DFT results

| crystal | symmetry | functional | n∞ | optical dielectric constant | optical constant n at 589 nm | long-wavelength birefringence | birefringence at 589 nm | Abbe number (νd) |
|---|---|---|---|---|---|---|---|---|
| CeVF6 | C2/m | r²SCAN+U shifted to the HSE06 gap | 1.44 | 2.08 | 1.45 | 0.005 | 0.005 | 60 |